First-principles data

Formula	Symmetry	Theory	Remark	Enthalpy of formation [eV/atom]
tetragonal Cs2K2OAt2	I4/mmm, No. 139	hybrid DFT (HSE06)	-	-1.47
MnPtSe4	P-1	r2SCAN+rVV10	-	-0.54
rhombohedral Pb3ZnSe2Te2	R3m, No. 160	DFT (r2SCAN)	-	-0.50
rhombohedral MgCdPd3Si	R3m, No. 160	DFT (PBEsol)	-	-0.62
cubic TaCuCo4	F-43m, No. 216	TM	-	-0.06
HfZnAl2	I4/mmm	hybrid DFT (HSE06)	doubtful: it includes the strain energy of another functional's geometry	-0.24
monoclinic CsLiHfBr4Cl2	C2, No. 5	SG4	doubtful: it includes the strain energy of another functional's geometry	-1.71
orthorhombic PdSiGe	Pmn21, No. 31	hybrid DFT (HSE06)	-	-0.27
tetragonal Cs2CdCl3I	I4mm, No. 107	DFT-LDA	-	-1.77
HfW4Se10	P-3m1	DFT-LDA	doubtful: it includes the strain energy of another functional's geometry	-0.47
tetragonal CaNi4SiP2	P4/mmm, No. 123	DFT-LDA	-	-0.78
hexagonal Zr6Ge2Al	P-62m, No. 189	PET-OMAD-S (machine-learned potential)	-	-0.58